Calculated properties

With r²SCAN+rVV10, we obtain for Rb3Cl2F (Immm, #71) a calculated energy band gap of 5.5 eV.
With r²SCAN, we obtain for NaCaCrH6 (F-43m, #216) a calculated energy band gap of 3.2 eV.
With HSE, we obtain for NaMn3V4O12 (C2/m, #12) a calculated energy band gap of 0.0 eV.
With HSE, we obtain for BaCd2(AsO4)2 (R-3, #148) a calculated energy band gap of 3.8 eV.